Computed values

We ran GW (G₀W₀@r²SCAN) on Li3P in Fm-3m (start: r²SCAN) and found that its calculated electronic band gap is 2.70 eV.
When LuY$_{3}$H$_{6}$ in F-43m, cubic is calculated with DFT (r2SCAN), the mean atomic volume is 13.7 A^3/atom.
When LiRh2Bi6 in R-3 is calculated with r²SCAN+D4, the formation energy per atom is -0.20 eV atom⁻¹.
We ran hybrid DFT (HSE06) on AlTiTaO$_{6}$ in P4$_{2}$nm, tetragonal and found that its mean atomic volume is 10.3 A^3/atom.